DFT results

Pb2B2O5 (#14) / r2SCAN / r2SCAN electronic dielectric constant 4.12
Hg2SiTe4 (#82) / r2SCAN / r2SCAN electronic dielectric constant 11.37
Pb2Ti3O8 (Cm) / r2SCAN / r2SCAN electronic dielectric constant 6.36
Ba3Ge2P4 (#14) / r2SCAN / r2SCAN electronic dielectric constant 9.29
BaBS3 (Pnnm) / r2SCAN / r2SCAN electronic dielectric constant 3.96
dibismuth tetroxide (BiO2) (#15) / r2SCAN / r2SCAN electronic dielectric constant 6.08
ZnCaTeS (#160) / r2SCAN / r2SCAN electronic dielectric constant 5.29
stannite-type InZn2CuSe4 / r2SCAN / r2SCAN electronic dielectric constant 8.10
chalcopyrite silver aluminum disulfide / r2SCAN / r2SCAN electronic dielectric constant 5.29
scheelite-type calcium molybdenum oxide (#88) / r2SCAN / r2SCAN electronic dielectric constant 3.75
Lu2CaO4 (#63) / r2SCAN / r2SCAN electronic dielectric constant 3.94
AlHg2CuS4 (#82) / r2SCAN / r2SCAN electronic dielectric constant 8.31